Formula & Symmetry & Functional & Result \\
\hline
MgIn4Al2SiP8 & P2 & r²SCAN+rVV10 & calculated density 3.69 g/cm^3; E_hull (compound itself excluded from the hull) 25 meV/atom; cohesive energy (E_coh) 3.79 eV per atom \\
Ir3PtGaGe3 & Pm & r2SCAN & modulus of rigidity 61 GPa; Young's modulus 162 GPa \\
zinc-blende AlP & F-43m & HSE06 & density of states effective mass of holes calculated with the HSE06 hybrid functional 1.58 m0; valence band complexity factor Nv*K* from HSE06 3.5; smallest principal hole effective mass (HSE06) 0.69 m0; largest principal hole effective mass (HSE06) 0.69 m0; smallest HSE06 direct gap between the top two valence bands near the band edge 0.00 eV; assured hole Fermi surface complexity factor (HSE06) 3.5 \\
Hf₂Pd₂SnSb & P-4m2, no. 115 & r²SCAN+rVV10 & magnetization M 0.00 μB per atom \\